Within GGA-PBE, ZrTiVN3 (P-3m1) (P-3m1 order with 33% unlike pairs) is found to have a density of 6.332 g/cm³, a mean distance to the nearest neighbour of 2.143 Å, a lattice constant a of 3.073 Å and a lattice constant c of 14.89 Å. Within GGA-PBE, B3 aluminum phosphide ((110) biaxial strain, ε = +2.4%) is found to have a density of 2.222 g/cm³, a mean distance to the nearest neighbour of 2.401 Å, a shortest distance from Al to its first shell of neighbours of 2.401 Å, a longest distance from Al to its first shell of neighbours of 2.429 Å and a strain normal to the (110) plane of -1.317 %. When unstrained AlP (zincblende, F-43m) is measured, the density is 2.401 g/cm³. SnSi2 (No. 8) was studied in GGA-PBEsol, where its density equals 3.969 g/cm³, its mean distance to the nearest neighbour equals 2.426 Å, its lattice constant a equals 7.099 Å, its lattice constant b equals 12.30 Å, its lattice constant c equals 7.108 Å and its β of the conventional cell equals 109.4 °. CdZnS2 (P3m1) was studied in GGA-PBEsol, where its density equals 4.580 g/cm³, its mean distance to the nearest neighbour equals 2.373 Å, its lattice constant a equals 3.937 Å, its lattice constant c equals 6.533 Å and its shortest distance from Cd to another atom equals 2.485 Å. Within GGA-PBEsol, MoSe3 (Imma) is found to have a density of 6.245 g/cm³, a mean distance to the nearest neighbour of 2.469 Å, a lattice constant a of 7.064 Å, a lattice constant b of 8.616 Å, a lattice constant c of 5.817 Å and a mean distance from the Se site to its first shell of neighbours of 2.475 Å. spinel FeNi2S4 ((110) biaxial strain, ε = -1%) was studied in GGA-PBEsol, where its density equals 5.118 g/cm³, its mean distance to the nearest neighbour equals 2.127 Å, its shortest distance from S to its first shell of neighbours equals 2.077 Å, its longest distance from S to its first shell of neighbours equals 2.261 Å and its strain normal to the (110) plane equals 1.074 %. When unstrained FeNi2S4 (violarite, Fd-3m) is measured, the density is 4.79 g/cm³ (calculated from X-ray cell). Within GGA-PBEsol, Hf2Ti3SiCN3 (No. 44) is found to have a density of 7.697 g/cm³, a mean distance to the nearest neighbour of 2.141 Å, a lattice constant a of 3.136 Å, a lattice constant b of 4.418 Å and a lattice constant c of 18.15 Å. Within GGA-PBEsol, RbLiMn3O6 (No. 5) is found to have a density of 4.372 g/cm³, a mean distance to the nearest neighbour of 1.989 Å, a lattice constant a of 5.386 Å, a lattice constant b of 8.485 Å, a lattice constant c of 6.075 Å and a β of the conventional cell of 104.9 °. chromium diphosphide (No. 191) was studied in GGA-PBEsol (remark: not the ground state), where its density equals 5.033 g/cm³, its mean distance to the nearest neighbour equals 2.437 Å, its lattice constant a equals 4.166 Å, its lattice constant c equals 2.502 Å and its mean distance from the P site to its 3 nearest neighbours equals 2.405 Å. cubic perovskite cesium lead iodide was studied in GGA-PBE, where its density equals 4.550 g/cm³, its mean distance to the nearest neighbour equals 3.469 Å, its lattice constant a equals 6.408 Å and its mean distance from the I site to its 2 nearest neighbours equals 3.204 Å. Measurements on it find a = 6.289 Å (cubic perovskite). Within GGA-PBE, PtNi3 (No. 65) is found to have a density of 12.54 g/cm³, a mean distance to the nearest neighbour of 2.579 Å, a lattice constant a of 5.162 Å, a lattice constant b of 7.197 Å, a lattice constant c of 2.646 Å and a mean distance from the Pt site to its 12 nearest neighbours of 2.591 Å. thallium hexachlorostannate (No. 225) ((110) biaxial strain, ε = +1.6%) was studied in GGA-PBE, where its density equals 4.432 g/cm³, its mean distance to the nearest neighbour equals 2.701 Å, its shortest distance from Tl to its first shell of neighbours equals 3.504 Å, its longest distance from Tl to its first shell of neighbours equals 3.838 Å and its strain normal to the (110) plane equals -0.956 %. HfPtTe4 (No. 10) was studied in rev-vdW-DF2, where its density equals 8.635 g/cm³, its mean distance to the nearest neighbour equals 2.775 Å, its lattice constant a equals 6.309 Å, its lattice constant b equals 4.019 Å, its lattice constant c equals 6.706 Å and its β of the conventional cell equals 91.53 °. Cr2AgTe4 (No. 227) ((001) biaxial strain, ε = +0.5%) was studied in GGA-PBEsol, where its density equals 6.667 g/cm³, its mean distance to the nearest neighbour equals 2.686 Å, its shortest distance from Te to its first shell of neighbours equals 2.686 Å, its longest distance from Te to its first shell of neighbours equals 2.692 Å and its strain normal to the (001) plane equals -0.656 %. Within GGA-PBEsol, Nb3CP2 (No. 164) is found to have a density of 6.875 g/cm³, a mean distance to the nearest neighbour of 2.376 Å, a lattice constant a of 3.320 Å, a lattice constant c of 17.85 Å and a mean distance from the P site to its 6 nearest neighbours of 2.533 Å. InSbTe3 (No. 71) was studied in GGA-PBE, where its density equals 6.444 g/cm³, its mean distance to the nearest neighbour equals 3.085 Å, its lattice constant a equals 4.418 Å, its lattice constant b equals 6.273 Å, its lattice constant c equals 23.03 Å and its mean distance from the In site to its 6 nearest neighbours equals 3.147 Å. Within GGA-PBEsol, rhombohedral lanthanum gallate is found to have a density of 7.282 g/cm³, a mean distance to the nearest neighbour of 2.060 Å, a lattice constant a of 5.526 Å, a lattice constant c of 13.28 Å and a shortest distance from Ga to another atom of 1.975 Å. When it is measured, a = 5.579, c = 13.54 Å (high-temperature, LaAlO3 type, high-temperature phase, hexagonal axes). When LaGaO3 (perovskite, Pnma) is measured, the density is 7.208 g/cm³ (from unit-cell volume). bismuth scandate (No. 99) (at 5 GPa) was studied in GGA-PBEsol, where its density equals 7.444 g/cm³, its mean distance to the nearest neighbour equals 2.039 Å and its shortest distance from Bi to another atom equals 2.305 Å. Within r²SCAN, CdBe4S3Se2 (R3m) is found to have a density of 3.808 g/cm³, a mean distance to the nearest neighbour of 2.186 Å, a lattice constant a of 3.643 Å, a lattice constant c of 45.81 Å and a mean distance from the Be site to its 4 nearest neighbours of 2.206 Å. K2CuF4 (C2/m) was studied in GGA-PBE, where its density equals 3.254 g/cm³, its mean distance to the nearest neighbour equals 2.206 Å, its lattice constant a equals 11.45 Å, its lattice constant b equals 3.424 Å, its lattice constant c equals 6.470 Å and its β of the conventional cell equals 118.8 °. Experimentally, K2CuF4 (phase not stated) has a density of 3.29 g/cm³. Within GGA-PBE, LaSbTi2O6 (R3) is found to have a density of 5.802 g/cm³, a mean distance to the nearest neighbour of 2.071 Å, a lattice constant a of 5.683 Å, a lattice constant c of 13.89 Å and a mean distance from the Ti site to its 6 nearest neighbours of 2.055 Å. Within GGA-PBE, FeCo2Ni (No. 123) is found to have a density of 8.700 g/cm³, a mean distance to the nearest neighbour of 2.479 Å, a lattice constant a of 2.479 Å, a lattice constant c of 7.220 Å and a mean distance from the Co site to its 12 nearest neighbours of 2.504 Å. Within GGA-PBEsol, Ge3Hf3N8 (No. 6) is found to have a density of 7.278 g/cm³, a mean distance to the nearest neighbour of 1.901 Å, a lattice constant a of 7.999 Å, a lattice constant b of 3.264 Å, a lattice constant c of 8.500 Å and a β of the conventional cell of 117.2 °. Within rev-vdW-DF2, Ga8N5As3 (P3m1) is found to have a density of 4.931 g/cm³, a mean distance to the nearest neighbour of 2.144 Å, a lattice constant a of 3.209 Å and a mean distance from the As site to its 3 nearest neighbours of 2.657 Å. palladium diselenide (No. 205) ((010) biaxial strain, ε = -1.5%) was studied in r²SCAN+rVV10, where its density equals 7.247 g/cm³, its mean distance to the nearest neighbour equals 2.449 Å, its shortest distance from Se to its first shell of neighbours equals 2.394 Å, its longest distance from Se to its first shell of neighbours equals 2.723 Å and its strain normal to the (010) plane equals 4.186 %. When unstrained PdSe2 (distorted pyrite-type orthorhombic, Pbca) is measured, the density is 6.77 g/cm³. GeO (Cmce) was studied in rVV10, where its density equals 4.714 g/cm³, its mean distance to the nearest neighbour equals 1.972 Å, its lattice constant a equals 4.575 Å, its lattice constant b equals 4.872 Å, its lattice constant c equals 11.21 Å and its mean distance from the Ge site to its 4 nearest neighbours equals 2.193 Å. Within GGA-PBEsol, CsRbAgInI6 (F-43m) is found to have a density of 4.997 g/cm³, a mean distance to the nearest neighbour of 3.165 Å, a lattice constant a of 11.69 Å and a mean distance from the I site to its 2 nearest neighbours of 2.923 Å. Cs2YAgCl6 (No. 225) ((001) biaxial strain, ε = +2%) was studied in GGA-PBEsol, where its density equals 3.724 g/cm³, its mean distance to the nearest neighbour equals 2.830 Å, its shortest distance from Cl to its first shell of neighbours equals 2.581 Å, its longest distance from Cl to its first shell of neighbours equals 2.770 Å and its strain normal to the (001) plane equals -1.875 %. WNbS3Se (No. 156) was studied in PBE+D3(BJ), where its density equals 6.724 g/cm³, its mean distance to the nearest neighbour equals 2.456 Å, its lattice constant a equals 3.251 Å, its lattice constant c equals 12.20 Å and its mean distance from the Nb site to its 6 nearest neighbours equals 2.508 Å. Within GGA-PBEsol, Mo3Ir3Ge2Si (No. 174) is found to have a density of 13.12 g/cm³, a mean distance to the nearest neighbour of 2.441 Å, a lattice constant a of 6.236 Å, a lattice constant c of 3.901 Å and a mean distance from the Ir site to its 12 nearest neighbours of 2.746 Å. Within r²SCAN, ZrTl (No. 129) is found to have a density of 10.31 g/cm³, a mean distance to the nearest neighbour of 3.035 Å, a lattice constant a of 3.929 Å, a lattice constant c of 6.170 Å and a mean distance from the Tl site to its 14 nearest neighbours of 3.386 Å. Within GGA-PBEsol, Sr2ZrTiO6 (P4/mmm) is found to have a density of 5.245 g/cm³, a mean distance to the nearest neighbour of 2.131 Å, a lattice constant a of 4.031 Å, a lattice constant c of 7.994 Å and a mean distance from the Zr site to its 6 nearest neighbours of 2.041 Å.